Computed values

According to DFT-r2SCAN, Mg8Ni2In (C2/m) has a resistivity times mean free path along worst axis of 18.7 ×10⁻¹⁶ Ω m².